Computed values

With HSE, we obtain for Pb2HfTiO6 [Pmm2] a theoretical E<sub>g</sub> of 3.66 eV.